First-principles data

amorphous In-Zn mixed oxide with a molar In-to-Zn ratio of 1:2, Zn atom (bonded to 4 O; to 5 O without the defect; 3.92 Å from the defect) at an O vacancy (charge +2; the missing O was bonded to 2 In and 2 Zn; nearest metals Zn at 1.9 Å, In at 1.9 Å, Zn at 2.0 Å, In at 2.5 Å and Zn at 3.0 Å); DFT-r2SCAN (remark: such values missed their lab check; a learned potential made the glass); zinc-67 quadrupolar coupling C_Q: 26.7 MHz; EFG tensor asymmetry: 0.46